## protonolysis reaction InH₂Cl(g) + H₂(g) → InH₃(g) + HCl(g)
ωB97X-D3(BJ) results
entropy change of the reaction at 298 K and 1 bar: 9.3 J/(mol K)
reaction zero-point energy change ΔE_ZPE: 1.6 kJ mol⁻¹

## the gas-phase ligand exchange Co(CH2CHCH2)(CO)3 + Al(C2H5)3 → Co(C2H5)(CO)3 + Al(CH2CHCH2)(C2H5)2
ωB97X-D3(BJ) results
entropy change of the reaction at 298 K and 1 bar: -1.3 J/(mol K)
reaction zero-point energy change ΔE_ZPE: 0.5 kJ mol⁻¹

## protonolysis reaction WO(NH₂)₂Cl₂(g) + NH₃(g) → WO(NH₂)₃Cl(g) + HCl(g)
ωB97X-D3(BJ) results
entropy change of the reaction at 298 K and 1 bar: -14.0 J/(mol K)
reaction zero-point energy change ΔE_ZPE: -9.4 kJ mol⁻¹

## gas-phase reaction HfCpCl3 + SiH3OH → Hf(OSiH3)Cl3 + CpH, second reactant: a molecular model of a lone silanol, in its smallest model; surface modeled: silica
ωB97X-D3(BJ) results
entropy change of the reaction at 298 K and 1 bar: 13.2 J/(mol K)

## the gas-phase protolysis SiFI3 + HI → SiI4 + HF
ωB97X-D3(BJ) results
entropy change of the reaction at 298 K and 1 bar: -19.6 J/(mol K)
reaction zero-point energy change ΔE_ZPE: 5.0 kJ mol⁻¹

## protonolysis reaction Ta(CH₃)₃Cl₂(g) + CH₃OH(g) → Ta(CH₃O)(CH₃)₂Cl₂(g) + CH₄(g)
ωB97X-D3(BJ) results
entropy change of the reaction at 298 K and 1 bar: -15.7 J/(mol K)
reaction zero-point energy change ΔE_ZPE: 2.1 kJ mol⁻¹

## O-transfer channel of the gas-phase Ru(CH₂CHCHCH₂)(CO)₂ + N₂O reaction leading to RuO(CH₂CHCHCH₂)(CO)₂ + N₂
ωB97X-D3(BJ) results
entropy change of the reaction at 298 K and 1 bar: 16.7 J/(mol K)
reaction zero-point energy change ΔE_ZPE: -9.6 kJ mol⁻¹